Simulation summary

compound  case  functional  remark  core-electron binding energy shift ΔCEBE of O 1s from the O mean in the defect-free film [eV]
low-density non-crystalline InGaZnO<sub>4</sub> (mass density 4.75 g/cm³)  O atom (neighbours Ga at 1.83 Å (which has 4 O), Zn at 1.90 Å (4 O), Ga at 1.96 Å (3 O); 2.8 Å from the defect) at interstitial H (charge -1; as H on metal; nearest metals Ga at 1.5 Å, Ga at 3.6 Å, Ga at 3.6 Å and Zn at 3.9 Å)  HSE06 ΔSCF on r2SCAN geometries  not checked against measurements; a learned potential made the glass; usually not the lowest form at this charge; without the cell's charged background, about 0.2 eV higher per unit of positive charge  0.71